Simulation summary

At the HSE06 hybrid DFT level, a Cr-on-Hf substitution (Cr_Hf) in m-hafnium(IV) oxide (spin-polarized, total moment 2 μB at charge state 0 and 3 μB at charge state -1) (remark: such values missed their lab check) shows a PL FWHM (0 K, electron capture, initial charge 0) of 0.62 eV.
According to LAK + Boltzmann transport with a constant mean free path, B2 LaMg (Pm-3m) (r2SCAN structure) (remark: not checked against measurements) has a [ρ(B) − ρ(0)]/ρ(0) (orbital, B ⊥ J, mean of three axes, Bλ = 100 T nm) of 0.38 %, a [ρ(B) − ρ(0)]/ρ(0) (orbital, B ⊥ J, mean of three axes, Bλ = 1000 T nm) of 12 %, a longitudinal Lorentz-force magnetoresistance Δρ/ρ0 (three-axis mean, B × mean free path = 100 T nm) of 0.17 % and a longitudinal Lorentz-force magnetoresistance Δρ/ρ0 (three-axis mean, B × mean free path = 1000 T nm) of 6.3 %.
According to rev-vdW-DF2, *CH₃CH₂CH₂CH₂ → *CH₃CH₂CHCH₂ + *H over Ir(211) (remark: this method missed its lab check) has an Ea from the adsorbed reactant of 0.17 eV.
According to binary-encounter-Bethe (BEB) theory on Hartree-Fock orbitals with an ωB97M-V threshold, gaseous Hf(NEtMe)4 (name: tetrakis(ethylmethylamido)hafnium (TEMAH)) (remark: not checked against measurements; Hartree-Fock's electronic state may differ from DFT's) has an electron-impact ionization rate constant (Maxwellian EEDF, Te = 2 eV) of 1.8e-15 m³/s, an electron-impact ionization rate constant (Maxwellian EEDF, Te = 3 eV) of 1.1e-14 m³/s, an electron-impact ionization rate constant (Maxwellian EEDF, Te = 5 eV) of 6.2e-14 m³/s and an electron-impact ionization rate constant (Maxwellian EEDF, Te = 10 eV) of 3.1e-13 m³/s.
According to r2SCAN with spin–orbit coupling + Boltzmann transport with a constant mean free path, cubic Bi₄Pt₃La₃ (I4̄3d) (r2SCAN lattice parameters and atomic positions) (remark: the same calculation in r2SCAN missed its lab check; without dispersion, so weakly bound layers or chains may lie too far apart) has an ordinary low-field Hall coefficient RH at 295 K (negative for electrons) of 2.36 ×10⁻¹⁰ m³/C.
At the ωB97X-D3(BJ) level, gaseous Zr(NCO)4⁺ (doublet, cation of: tetrakis(isocyanato)zirconium) shows a zero-point vibrational energy (ZPVE) of 1.416 eV.
According to PBE0-D3(BJ), the gas-phase reaction GaCl2(NMe2) → GaCl(NMe2) + Cl (remark: not checked against measurements) has a ΔH_diss(298 K) of the bond of 418.4 kJ mol⁻¹ and an entropy of reaction, ΔS_rxn (T = 298 K, P = 1 bar) of 143 J/(mol K).
At the LAK + Boltzmann transport with a constant relaxation time level, hexagonal Lu₅Ge₃C (P6₃/mcm) (r2SCAN lattice parameters and atomic positions) (remark: the same calculation in r2SCAN missed its lab check on Hall coefficients for a constant mean free path; so anisotropic that a polycrystal's value can lie far from the mean) shows an ordinary low-field Hall coefficient RH for B ∥ a at 295 K (negative for electrons) of 12.0 ×10⁻¹⁰ m³/C, an ordinary Hall resistivity per unit field ρH/B at 295 K for weak B along c (negative for electron-like conduction) of -11.7 ×10⁻¹⁰ m³/C and an orientationally averaged weak-field ordinary Hall coefficient at 295 K of 4.11 ×10⁻¹⁰ m³/C.
According to RPBE//r2SCAN+rVV10, the etch step (*N)2(*NH)Si(OH) + HF(g) + H2O(g) → (*N)2SiF(OH)···*NH2 + H2O(g) (HF adding across the Si-N back bond (to *NH), with H2O as the proton's relay) on β-Si3N4(0001) with 6.0 NH2 and 6.0 NH per nm² (1.50 nm² cell) (remark: r2SCAN+rVV10 missed its lab check on barriers; a better way to the gas may need less) has a max(E_later − E_earlier) over all pairs of states on the reaction pathway, desorption included of 1.82 eV.
According to ωB97M-V//ωB97X-D3(BJ), the gas-phase dissociation AlF3(NHMe2)⁻ (in loosely held pieces) → AlF2(NHMe2) + F⁻ (remark: not checked against measurements; the ion is at best metastable; a dipole-bound anion wouldn't show in this basis) has an E_diss at 0 K of 3.16 eV.
At the PBEsol on HSE06 geometries level, In on Si's site in diamond cubic Si (Fd-3m) (charge 0, spin 1/2, about Cs symmetry) (remark: the cell is far too small for this state) shows a summed spin population Σρ(In) of 0.04 electrons and a summed spin population Σρ(Si) of 0.96 electrons.
According to r2SCAN-D4//PBE0-D3(BJ), the gas-phase reaction Ru(chd)(CO)3 → Ru(chd)(CO)2 + CO (chd: 1,3-cyclohexadiene) (remark: the same calculation in ωB97M-V missed its lab check) has a molar enthalpy of reaction at 298 K of 182.0 kJ mol⁻¹.
According to ωB97M-V//ωB97X-D3(BJ), gaseous PH(OH) (name: hydrido(hydroxo)phosphorus) has a P 3p character of the orbital vacated on vertical ionization of 83 %, an O 2p character of the orbital vacated on vertical ionization of 16 % and a √⟨r²⟩ of the orbital emptied upon vertical ionization of 1.5 Å.
At the r2SCAN meta-GGA level, an As–C defect pair (As_Si–C_Si) in α-quartz silicon(IV) oxide (P3₂21) (charge state +1) (remark: such values missed their lab check) shows an initial-state shift in O 1s core-electron binding energy (ΔCEBE) from its perfect-crystal value, for a single atom 0.9 Å from the defect center of 0.24 eV, an initial-state shift in O 1s core-electron binding energy (ΔCEBE) from its perfect-crystal value, for a single atom 2.1 Å from the defect center of 2.79 eV, an initial-state O 1s BE shift vs. pristine bulk (one atom at 2.4 Å from the defect center, lower-valued of 2 distinct environments there) of 2.75 eV, an initial-state chemical shift of the oxygen 1s binding energy, referenced to the perfect lattice, for the atom with the higher value of 2 distinct kinds lying 2.4 Å from the centre of the defect of 2.87 eV, an initial-state shift in O 1s core-electron binding energy (ΔCEBE) from its perfect-crystal value, for a single atom 2.5 Å from the defect center of 1.51 eV and an initial-state shift in O 1s core-electron binding energy (ΔCEBE) from its perfect-crystal value, for a single atom 3.0 Å from the defect center of 1.57 eV.
At the r2SCAN+rVV10 level, polar orthorhombic (Pca21) ZrO₂ with Y on 6.25% of the cation sites and compensating vacancies on 1.56% of the O sites (film orientation (001), biaxial strain +2%, one Zr₃₀Y₂O₆₃ SQS, switching path: uniform, polar ↔ spacer layer swap) (remark: not checked against measurements) shows an E_reversed − E_initial (dopants fixed in place) of 9.4 meV per formula unit and a spontaneous polarisation along c, taken as half the switched charge of 40.4 μC cm⁻².
According to a mean-field microkinetic model on RPBE//rev-vdW-DF2 (worse than guessing on published processes), thermal ALD of Ni2Si on Ni-terminated δ-Ni2Si(100) (axes b < a < c) from Ni(EtCp)2, then SiHCl3, then H2 (doses: 10 Pa for 2 s then 100 Pa for 10 s then 100 Pa for 10 s, with 5 s purges) (remark: this model missed its lab check; growth from the precursor alone may be false; the model has no sink for the precursor's carbon, so any that stays limits growth; no growth of Ni2Si; that may be false, as this functional puts deposition too far uphill) has a net Ni gain per ALD cycle at a substrate temperature of 100 °C of 0.00 atoms/nm², a net Si gain per ALD cycle at a substrate temperature of 100 °C of 0.00 atoms/nm², a net Ni gain per ALD cycle at a substrate temperature of 200 °C of 0.00 atoms/nm² and a net Si gain per ALD cycle at a substrate temperature of 200 °C of 0.00 atoms/nm².